Computed values

formula & case & method & result \\
\hline
zinc replacing one silicon atom 2.8 Å beneath the C54-phase TiSi$_{2}$(131) surface terminated by silicon and titanium & lattice constants ordered a < b < c & rev-vdW-DF2 & Zn z-coordinate relative to the top atoms of the clean slab (positive towards vacuum) -2.85 Å; off-centre displacement of the zinc atom 0.05 Å; d$_{min}$(Zn–Si) 2.53 Å; d$_{min}$(Zn–Ti) 2.62 Å; Bader charge on Zn -0.23 e; maximum atomic displacement d$_{max}$ in the host 0.11 Å \\
Zn-substituted ZrSi$_{2}$(021) (Si-terminated, one Si → Zn, site depth 5.3 Å) & axes c < a < b & rev-vdW-DF2 & Zn z-coordinate relative to the top atoms of the clean slab (positive towards vacuum) -5.30 Å; off-centre displacement of the zinc atom 0.03 Å; d$_{min}$(Zn–Si) 2.60 Å; d$_{min}$(Zn–Zr) 2.87 Å; Bader charge on Zn -0.20 e; maximum atomic displacement d$_{max}$ in the host 0.10 Å \\